First-principles data

Crystal	Symmetry	Case	Method	Remark	Result
(0001)-oriented wurtzite AlN between shorted (111)-oriented platinum electrodes	-	8 cation planes thick, fcc Pt strained to fit the film, abrupt single-domain model, with 1/3 N added for each outermost cation at its top interface, polarized toward the top interface	r2SCAN+rVV10	not checked against measurements	bulk ⟨Δz⟩ (mean out-of-plane polar cation–anion offset) 0.59 Å
bare Si(001)-2×1	-	band of the symmetric Si-Cl stretch of Cl bonded to Si (one mode per cell) at the reacting site after the step SiCl2(g) → SiCl2* (at neighbouring atoms of two dimers in one row (bare Ge and bare Ge)), 2.4 nm² cell	r2SCAN+rVV10	the product may have lower forms	band position (harmonic approximation) 509 cm⁻¹
elementary step Hf(CH3O)(CH3)(ad) → Hf(CH3O)(ad) + CH3(ad) on HfSi(210) terminated by Si atoms (axis order b < c < a)	-	-	harmonic transition-state theory on RPBE//rev-vdW-DF2	-	log10 of the forward rate constant in s⁻¹ at 200 °C -3.9; log10 of the forward rate constant in s⁻¹ at 300 °C -1.0; log10 of the forward rate constant in s⁻¹ at 400 °C 1.0; log10 of the reverse reaction rate per site in s⁻¹ at unit coverages and 300 °C 10.6
bare Rh(111)	-	band of the antisymmetric C-H stretch of CH3 bonded to two Rh (one mode per cell) at the reacting site after the step AlMe3 → AlMe2* + Me*, 1.0 nm² cell	PBEsol	such values missed their lab check in r2SCAN+rVV10; the product may have lower forms	band position (harmonic approximation) 2982 cm⁻¹
Ir in place of one Si atom 0.6 Å below the Co/Si-terminated CoSi(100) surface	-	-	rev-vdW-DF2	-	z(Ir) − z(top atoms of clean surface) -0.64 Å; distance of Ir from the ideal lattice position 0.07 Å; distance between Ir and the closest Co atom 2.35 Å; distance between Ir and the closest Si atom 2.61 Å; Bader effective charge of Ir -0.56 e; largest atomic displacement in the host lattice 0.15 Å
hydroxylated α-cristobalite SiO2(101) (single silanols, 4.9 OH/nm²)	-	C atom (in C6H18N3Zr; bonded to 2 H, N and C; one of 2 alike) of the adsorbed product of the step O-Zr(NEtMe)3* + NH3 → O-Zr(NH2)(NEtMe)2* + HNEtMe (earlier: Zr(NEtMe)4 binds at O-H and loses NEtMe as HNEtMe), coverage 0.61 per nm²	r2SCAN on r2SCAN+rVV10 geometries	the product may have lower forms	initial-state Bader charge of C (no core hole) 0.46 e; Bader charge of C with the core hole (hole charge included) -0.73 e; ΔN_Bader of the adsorbate (core-hole state minus ground state, overestimates charge transfer) 0.07; highest minus lowest initial-state C 1s core-level shift (CLS) among like atoms 0.07 eV
In at the fcc Ir Σ5 (310)[001] symmetric tilt GB	-	one solute atom per 0.94 nm²	r2SCAN	this method missed its lab check	min E_seg vs. substitutional solute in bulk Ir (E_seg < 0: segregation favored) -1.15 eV
first transition state in the aqueous cleavage of the Si-O bond of Si(CH2CH2CF3)(CH3)2-OSiH3 (a cluster model of a silylated oxide or low-k film) by F⁻	-	3 further explicit waters, etchant at 1 mol/L, associative path; at this point: Si-F forms	ωB97M-V/SMD//B3LYP-D4	-	Wiberg bond order between the central Si and the leaving O 0.56; q_IAO(central Si) 1.54 e; IAO charge on the leaving O -1.01 e; Wiberg bond order of the Si–F bond being formed 0.17
fluorinated anatase TiO2(001), with 4.7 terminal F per nm²	-	recoil ejection of O from the surface, kick along the outward normal to the O atom, which has 2 O-Ti bonds to the surface and lies 0.91 Å below the highest atom, 1.28 nm² cell at 0 K	r2SCAN	-	mean d_O-Ti to the surface prior to the kick 1.81 Å; Bader partial charge on the recoil oxygen atom before it is kicked -1.04 e; mean Bader charge ⟨q_Ti⟩ of its bonding partners before the recoil 2.25 e
4H-SiC	P63mc	Tc on Si's site, 4H polytype, charge +1, spin 1, on the quasi-cubic site of Si, about C3v symmetry, nucleus: Si with 4 C at 1.88 to 1.90 Å, 3.15 Å from the atom with the most spin, mean of 9 alike	HSE06	the isotropic part lacks core polarization	²⁹Si a_iso -19.5 MHz; anisotropic ²⁹Si hyperfine constant b (A∥ = a + 2b) -1.99 MHz
pristine bixbyite-type In2O3(111)	-	Cl atom (in Cl2HSi; bonded to Si; Cl-Si 2.02 Å) of reacted SiHCl3 (split into Cl2HSi (on O) and Cl (on In)), coverage 0.56 per nm²	r2SCAN ΔSCF on r2SCAN+rVV10 geometries	its lab check passed, but had no case like this; other products may be lower	binding energy Eb of the chlorine 2p3/2 level with respect to the vacuum level of the surface without adsorbates (calibrated to one measured line) 205.67 eV
1T-HfS2	#164	interstitial Au (Au_i)	HSE06	a lower state may be missing; a further charge may be stable; this method missed its lab check	most positive stable charge state 3 e; minimum stable charge state 0.00 e
bare Cu(111) surface	-	O atom (bonded to C and Si, and to Cu of the surface; one of 2 alike) of intact adsorbed SiMe2(OMe)2, coverage 1.14 per nm²	PBEsol ΔSCF on r2SCAN+rVV10 geometries	its lab check passed, but had no case like this; the hole is probably overscreened in this small cell	O 1s binding energy (referenced to the Fermi level, calibrated to one measured line) 532.81 eV
the reaction H2O* + F* → HF* + OH* on Al/Cu-terminated η2-CuAl(001) (axes b < c < a)	-	-	optB88-vdW//rev-vdW-DF2	not checked against measurements	energy change of the surface reaction, each species adsorbed on its own 0.83 eV
bare Ta(110) surface	-	surface Ta atom (bonded to H and 10 Ta, and to Si of the adsorbate; 0.1 Å above the adsorbate-free surface's top heavy atom; Ta-Ta 2.77 to 3.61 Å, Ta-adsorbate Si 2.54 Å; one of 2 alike) beside reacted Si2H6 (split into H2Si2 (on Ta) and 4 × H (on Ta)), coverage 0.81 per nm²	r2SCAN on r2SCAN+rVV10 geometries	other products may be lower	initial-state Bader charge of Ta (no core hole) 0.19 e; Bader charge of Ta with the core hole (hole charge included) -0.57 e
second intermediate of Si-O bond breaking in the aqueous etching of SiO2 by H3PO4 (modeled with the SiF3-OSiH3 cluster)	-	2 further explicit waters, etchant at 1 mol/L, associative path; at this point: adduct	ωB97M-V/SMD//B3LYP-D4	-	Wiberg bond order between the central Si and the leaving O 0.55; q_IAO(central Si) 1.95 e; IAO charge on the leaving O -1.00 e
hexagonal GeO2	-	Cl-on-O substitution (ClO)	DD-RSH-CAM	the host's gap may be too wide; this method missed its lab check	(-1/+1) CTL below the CBM 1.77 eV
amorphous mixed oxide of indium, gallium and zinc in the atomic proportions 3:1:1	-	Ga atom (bonded to 4 O; 3.74 Å from the defect) at an O vacancy (charge 0; the missing O was bonded to 2 In and 2 Zn; nearest metals Zn at 1.4 Å, Zn at 1.5 Å, In at 2.4 Å, In at 2.6 Å and Zn at 3.6 Å)	HSE06 on r2SCAN geometries	such values missed their lab check; a learned potential made the glass	⁷¹Ga QCC (C_Q) 11.3 MHz
SiO2 on diamond(111)	-	mean line of the regular Si atoms inside the amorphous SiO2 in a stack	r2SCAN ΔSCF on HSE06 geometries	one small model of the interface	core-level Si 2p binding energy (from the valence band maximum of diamond, calibrated to one measured line) 103.65 eV
amorphous Ga-Zn mixed oxide with a molar Ga-to-Zn ratio of 5:1	-	Ga atom (bonded to 4 O; 3.99 Å from the defect) at an O vacancy holding one H (charge +1; as H on metal; the missing O was bonded to 3 Ga; nearest metals Ga at 1.6 Å, Ga at 1.9 Å, Ga at 3.0 Å, Ga at 3.2 Å and Ga at 3.6 Å)	LAK on r2SCAN geometries	such values missed their lab check; a learned potential made the glass; includes a lasting rearrangement of the glass	⁷¹Ga QCC (C_Q) 18.2 MHz
reaction Co(Me-amd)2(g) → Co(s) + C2H4(g) + C2H2(g) + 4 HCN(g) + 4 H2(g)	-	Me-amd: N,N'-dimethylacetamidinate	RPBE//rev-vdW-DF2	this method missed its lab check, putting depositions too far uphill	E_elec(products) − E_elec(reactants) 7.52 eV; ΔrG at 200 °C, pi = 1 bar for every gas 0.22 eV; ΔrG at 300 °C, pi = 1 bar for every gas -1.03 eV; ΔrG at 400 °C, pi = 1 bar for every gas -2.29 eV
hydroxylated wurtzite ZnO(10-10) (OH_t 3.0 nm⁻², OH_br 3.0 nm⁻², H2O 3.0 nm⁻²)	-	surface O atom (bonded to H and 3 Zn; donating an H bond to O; 1.8 Å below the adsorbate-free surface's top heavy atom) beside reacted hexafluoroacetylacetone (enol) (split into C5HF6O2 (on Zn) and H (on O)), coverage 0.75 per nm²	HSE06 ΔSCF on r2SCAN+rVV10 geometries	its lab check passed, but had no case like this; other products may be lower	binding energy Eb of the oxygen 1s level with respect to the vacuum level of the surface without adsorbates (calibrated to one measured line) 536.73 eV; XPS chemical shift of O 1s from the substrate component 1.78 eV
CdTe	F-43m	Na on Cd's site at the Te core of the Frank partial of interstitial type, Burgers vector 1/3⟨111⟩, line along ⟨110⟩, fault plane (111), lowest core structure found, one defect per 18.5 Å of line	dielectric-dependent r2SCAN hybrid on r2SCAN geometries	the same calculation in r2SCAN missed its lab check in Si; includes the potential of a charged line, which depends on the cell	dislocation binding energy of the defect with charge -1, positive if attractive 0.59 eV
amorphous mixed oxide of indium, gallium and zinc in the atomic proportions 10:1:1	-	O vacancy holding one H (charge 0; as H on metal; the missing O was bonded to 3 In and 1 Ga; nearest metals Ga at 1.8 Å, In at 2.3 Å, In at 2.5 Å, In at 2.8 Å and In at 3.5 Å)	HSE06	not checked against measurements; a learned potential made the glass; it may ionize in a larger cell	relative energy referenced to the average of the two adjacent charge states (if positive, not stable at any Fermi level) 0.66 eV
RhSi	#62	Ni-on-Si substitution (NiSi)	r2SCAN	not checked against measurements	heat of solution of nickel (references: bulk Ni and bulk Si) 2.67 eV
glassy As2Se3	-	one CO molecule, at one cell's lowest site, centred 2.7 Å from the nearest atom of the undisturbed glass, closest contact C to As 2.76 Å	r2SCAN+rVV10	not checked against measurements; a learned potential made the glass	insertion energy (from the gas phase, negative when bound) -0.12 eV; zero-point energy correction to the solution energy 0.04 eV
H stripping from SiH3N(C(CH3)(NCH(CH3)2))(CH(CH3)2)* to SiH2N(C(CH3)(NCH(CH3)2))(CH(CH3)2)* + H* on NiSi(010) with Ni/Si termination (axes b < a < c)	-	-	RPBE//rev-vdW-DF2	a lower, chelated state may have been missed; may include a sideways shift of the top layer, which this method favours	activation barrier relative to the adsorbed reactant 0.02 eV
InGaZnO4	#10	defect pair of interstitial F and a Mg-on-Zn substitution (F_i–Mg_Zn), with its cations ordered, net spin 2 μB at charge +1 and 1 μB at charge 0, in a metastable form at charge 0	r2SCAN	the same atoms are lower as another defect; the spin is unsure; one charge would lose its carrier to a band; such energies were too low in their lab check	vertical photoluminescence energy for electron capture at charge +1 1.57 eV; vertical absorption energy for exciting a valence band electron to the defect at charge +1 0.22 eV
AlN	-	defect pair of a Ti-on-Al substitution and a S-on-N substitution (TiAl–SN), charge +1, spin 1/2, about Cs symmetry, nucleus: Ti with 4 N at 1.91 to 2.38 Å and 1 S at 2.36 Å, part of the defect and with the most spin	DD-PBE0 on HSE06 geometries	-	N↑ − N↓ in the atom's Voronoi cell 0.835 electrons
gas-phase oxidative addition of CH3CH2I to NiCl2 to form Ni(C2H5)Cl2I	-	-	ωB97M-V//ωB97X-D3(BJ)	this method missed its lab check on transition metals' reaction enthalpies; spin-contaminated; a ground state's spin is unsure; a species has a lower, rearranged form	heat of reaction ΔH at 298 K 92.0 kJ/mol; Gibbs free energy of the products relative to the reactants at 100 °C and 1 bar 141.4 kJ/mol; Gibbs free energy of the products relative to the reactants at 200 °C and 1 bar 154.9 kJ/mol; Gibbs free energy of the products relative to the reactants at 300 °C and 1 bar 168.2 kJ/mol; Gibbs free energy of the products relative to the reactants at 400 °C and 1 bar 181.4 kJ/mol
gaseous MoCl3(NCMe)2	-	name: bis(acetonitrile)trichloromolybdenum	PBE0-D3(BJ)//ωB97X-D3(BJ)	not checked against measurements; a ground state's spin is unsure; the ion may have a lower form	adiabatic electron affinity (anion is a weakly bound complex of fragments) 1.70 eV
F⁻-induced scission of the Sc–O bond of Sc(OH)2(H2O)-OSi(OH)3 (a model cluster for Sc silicate) in water	-	3 further explicit waters, etchant at 1 mol/L, a path on which the metal first binds the new group	ωB97M-V/SMD//B3LYP-D4	this method missed its lab check; the metal has fewer neighbors than in many solids, so may react far more easily than its film; the metal may hold too few waters; ωB97M-V's barriers on metals are below measured ones; forms with a further bridge, which can be much lower, were left out	gas-phase electronic component of the free-energy barrier at 25 °C 12.0 kJ/mol; solvation contribution to the Gibbs free energy of activation (implicit solvent, 25 °C) 28.0 kJ/mol; vibrational zero-point term in the activation Gibbs energy at T = 25 °C -0.9 kJ/mol; thermal enthalpy term in the activation free energy at 25 °C -5.7 kJ/mol; −TΔS‡ at 25 °C 13.2 kJ/mol